## monoclinic hafnium oxide, Ta(i), net spin 0 μB at charge +3 and 1 μB at charge +2
HSE results
remark: the spin is unsure; a lower electronic state was found; the host also self-traps holes; such barriers missed their lab check, and real ones can be far lower
classical hole capture barrier at charge +2 from the configuration coordinate diagram: 2.13 eV
Marcus activation energy for hole capture by the defect in charge state +2: 1.61 eV